DFT (r2SCAN) gives LaInS3 (Pnma) a computed band gap of 1.34 eV.